{"formula": "Co6TaZrSc4", "sg": "I4/mmm, tetragonal", "xc": "DFT-PBEsol", "Voigt-Reuss-Hill Poisson ratio ν_VRH": 0.311, "longitudinal wave speed cL in a polycrystal [km/s]": 5.336, "polycrystalline shear wave velocity [km/s]": 2.792, "elastic-constant Debye temperature TD [K]": 379.1}
{"formula": "In2O3", "sg": "P63/mmc", "xc": "DFT-HSE06", "calculated energy band gap [eV]": 2.21, "observed": "In2O3 (Ia-3): band gap = 2.89 eV"}
{"formula": "Rh4CuZn3", "sg": "I4/mmm", "xc": "DFT-r2SCAN", "DOS near EF (about ±0.4 eV) [states/eV per atom]": 1.017}
{"formula": "Ga2Sr3As4", "sg": "C2/m, monoclinic", "xc": "DFT-r2SCAN", "lattice parameter a [Å]": 14.26, "unit-cell parameter b [Å]": 4.247, "unit-cell parameter c [Å]": 10.25}
{"formula": "(100) Al2GaIn2Sb5 surface", "sg": "I-4m2, tetragonal", "case": "6.7 Å film", "xc": "DFT-HSE06", "calculated Eg (direct) [eV]": 0.918}
{"formula": "Ti3MoRu2", "sg": "P4/mmm", "xc": "r2SCAN+rVV10", "DOS near EF (about ±0.4 eV) [states/eV per atom]": 0.648}
{"formula": "orthorhombic SiAs2", "case": "ultrathin sheet, 2 layers", "xc": "HSE06+D3", "ionization potential (IP) [eV]": 5.59}
{"formula": "Sc2RuIr", "sg": "Fm-3m", "case": "(110) surface, 4.5 Å film", "xc": "DFT-HSE06", "remark": "doubtful: it includes the strain energy of another functional's geometry", "surface energy [J/m^2]": 2.19}